Computed values

PBE+D3(BJ) predicts that wurtzite BeS has an effective mass of electrons of 0.42 m0.